First-principles data

NiCo2Ge2 (No. 187) was studied in LDA (remark: not the ground state), where its electronic DOS in a window of about ±0.2 eV centered on the Fermi energy equals 0.981 states/eV per atom, its spin polarisation of the electronic states near the Fermi level equals -39.19 % and its maximum spin magnetic moment on a single atom equals 0.577 Bohr magnetons.
Ta6Nb (No. 148) was studied in HSE12s, where its electronic DOS in a window of about ±0.2 eV centered on the Fermi energy equals 1.215 states/eV per atom.